Simulation summary

1. ZnMgCdO3 in Cmc2_1, orthorhombic: SCAN+rVV10 (remark: doubtful: it includes the strain energy of another functional's geometry) energy of mixing from CdZn2O3 and CdMg2O3 in the P21 structure -3.702 meV/atom